AlB<sub>3</sub>N<sub>4</sub> (No. 25), under 3 GPa
functional: PBE+D3(BJ)
lattice constant a: 2.628 Å
lattice constant b: 6.194 Å
lattice constant c: 4.692 Å
density: 2.509 g/cm³
mean distance to the nearest neighbour: 1.495 Å
shortest distance from B to its first shell of neighbours: 1.362 Å

cadmoselite (CdSe)
functional: DFT-PBEsol
lattice constant a: 4.296 Å
lattice constant c: 7.013 Å
density: 5.672 g/cm³
mean distance to the nearest neighbour: 2.629 Å
shortest distance from Cd to its first shell of neighbours: 2.629 Å
longest distance from Cd to its first shell of neighbours: 2.634 Å
measured: a = 4.3, c = 7.02 Å (hexagonal, single crystal), density 5.66 g/cm³